Calculated properties

Compound, Theory, Magnetic moment per atom [Bohr magnetons per atom]
orthorhombic Ca2Ge, r2SCAN, 0.0